1. Pb4LiK2Rb in Cmcm, No. 63: r²SCAN shifted to the HSE06 gap + spin-orbit coupling theoretical E_onset − Eg 0.15 eV, direct absorption edge (α = 10 μm⁻¹) 1.04 eV, direct optical absorption coefficient α at λ = 589 nm 42 per μm, maximum theoretical PV efficiency for a 0.5-micrometer-thick absorber (direct absorption only) 12.3 %
2. TaBiCa2O6 in P21/m, No. 11: r²SCAN shifted to the HSE06 gap + spin-orbit coupling theoretical E_onset − Eg 0.14 eV, direct absorption edge (α = 10 μm⁻¹) 3.33 eV, direct optical absorption coefficient α at λ = 589 nm 0.00 per μm, maximum theoretical PV efficiency for a 0.5-micrometer-thick absorber (direct absorption only) 12.9 %
3. ordered GeTe0.5S0.5 in P21/m, No. 11: r²SCAN shifted to the HSE06 gap theoretical E_onset − Eg 0.33 eV, direct absorption edge (α = 10 μm⁻¹) 1.33 eV
4. CdHgRb2Cl6 in I4/m, No. 87: r²SCAN+rVV10 shifted to the HSE06 gap theoretical E_onset − Eg 0.99 eV, direct absorption edge (α = 10 μm⁻¹) 3.96 eV, direct optical absorption coefficient α at λ = 589 nm 0.00 per μm, maximum theoretical PV efficiency for a 0.5-micrometer-thick absorber (direct absorption only) 2.0 %